## GdMnSbO₆ (space group P312, no. 149)
r2SCAN+U results
net magnetic moment: 0.0 μB/atom

## Y₂MnGa₆ (space group Fm3̄m, no. 225)
r2SCAN results
net magnetic moment: 0.3 μB/atom

## MgMn2Pd5 (space group I4/mmm)
r2SCAN results
net magnetic moment: 0.0 μB/atom

## NaTlWF6 (space group P-31c)
r2SCAN+U results
net magnetic moment: 0.2 μB/atom

## Y₃Fe₂Ga₃O₁₂ garnet
r2SCAN+U results
net magnetic moment: 0.0 μB/atom

## Mn2PtZn (space group F-43m)
r2SCAN results
net magnetic moment: 0.1 μB/atom

## Zr₆VBi₂ (space group P6̄2m, no. 189)
r2SCAN results
net magnetic moment: 0.0 μB/atom

## Sc2MgCo9 (space group R-3m)
r2SCAN results
net magnetic moment: 1.1 μB/atom